At the LDA (VWN) level, Ti5WZn2 [I4/mmm, tetragonal] shows a theoretical electronic band gap of 0.0 eV.
At the r²SCAN level, La2STeH2 [P-3m1, trigonal] shows a cell volume per atom of 21 Å³ per atom.
According to HSE, Al2WO6 [P-31m, trigonal] (-2.4% isotropic strain within the (0001) plane) has a theoretical electronic band gap of 4.1 eV.
According to HSE, NbCu2 [I4/mmm, tetragonal] (same cell size and shape as NbNi2) has a theoretical electronic band gap of 0.0 eV.
At the GGA-PBEsol level, MgHgSiGeAs4 [I-4, tetragonal] (remark: doubtful: the gap is so narrow that the bands may be inverted) shows an electron band mass of 0.03 m₀.
According to rSCAN, TiRuAl6 [P4/mmm, tetragonal] (remark: doubtful: it includes the strain energy of another functional's geometry) has a formation energy per atom of -0.4 eV/atom.
According to SCAN+rVV10, Na2CuPS4 [I-4, tetragonal] has a cell volume per atom of 20 Å³ per atom.
According to CHGNet 0.3.0+D3(BJ) (machine-learned potential), black orthorhombic CsPbI3 (-2.4% uniaxial strain parallel to [100]) (remark: without LO-TO splitting) has a highest phonon wavenumber at q = 0 (without LO–TO splitting) of 92 cm^-1.
According to GGA-PBEsol, Zr2NbPd [P4/mmm, tetragonal] has a resistivity ρ at 300 K of 25 uOhm cm.
According to r²SCAN+SOC, Sn2GeSi [P3m1] has a formation energy per atom of 0.1 eV/atom.
According to PET-OMat-S (machine-learned potential), Sc4InAlN6 [C2/m, monoclinic] has a formation energy per atom of -1.4 eV/atom.
At the LDA level, CaAgMgSi2 [I-4m2, tetragonal] shows a formation energy per atom of -0.4 eV/atom.
At the HSE level, LiNO3 [R-3c, rhombohedral] shows a cell volume per atom of 10 Å³ per atom.
At the GGA-PBEsol level, Ba2HfS2Te2 [I4/mmm, tetragonal] (remark: without LO-TO splitting) shows a highest phonon wavenumber at q = 0 (without LO–TO splitting) of 330 cm^-1.
According to LDA, Cs2Na3LiAsP [Pm, monoclinic] has an electron band mass of 0.12 m₀.
At the GGA-PBEsol level, Sr4TeSI2 [P2/m, monoclinic] shows a Debye temperature from elastic constants of 200.9 K.
According to GGA-PBEsol, Ga2AlSb3 [C222, orthorhombic] has a theoretical minimum direct band gap of 0.384 eV.
According to TASK, Cd2HgZnSe4 [Amm2] has an orientationally averaged effective hole mass (harmonic average) of 0.292 m₀.
At the SCAN+rVV10 level, LiPbNO [R3m] shows a cell volume per atom of 14 Å³ per atom.
At the rev-vdW-DF2 level, TaNi6In [P4/mmm, tetragonal] shows an electronic DOS in a window of about ±0.2 eV centered on the Fermi energy of 0.181 states/eV per atom.
At the r²SCAN+rVV10 level, MoF5 [C2/c, monoclinic] shows a total magnetic moment per atom of 0.2 μB/atom.
According to SevenNet-0 (machine-learned potential), ReNi2 [Cmcm, orthorhombic] has a formation energy per atom of -0.1 eV/atom.
At the HSE level, Li2MgGeS2Se2 [C2, monoclinic] (remark: doubtful: it includes the strain energy of another functional's geometry) shows a formation energy per atom of -1.1 eV/atom.
According to GGA-PBEsol, AgP2 [P2_1/c, monoclinic] (+2% biaxial strain in (100), no Poisson relaxation) has a theoretical electronic band gap of 0.6 eV.